First-principles data

According to DFT-PBEsol, Ba₂ZrGeO₆ in P4/mmm has a me* of 0.39 m0.
At the DFT-r2SCAN level, Ti3NbAl8 in Cm (+1% uniaxial strain along [010]) shows an a-axis length of 7.797 Å, a lattice constant b of 8.049 Å, a c-axis length of 6.367 Å, a mass density of 3.950 g/cc, a ⟨dNN⟩ of 2.713 Å and a shortest Ti–neighbor distance in the first coordination shell of 2.702 Å.